PBE+D3(BJ) gives SnZrS2Se2 (space group P3m1) a calculated electronic band gap of 0.56 eV. LAK predicts that PtOTe (space group P3m1) has a calculated electronic band gap of 0.00 eV.